Computed values

Calculations on CsMo30Sb12P24 (space group Pmm2) (element: Sb) with r2SCAN+rVV10 yield a range of ¹²¹Sb isomer shifts across sites of 0.62 mm/s and a quadrupolar coupling at the ¹²¹Sb nucleus of 16.15 mm/s.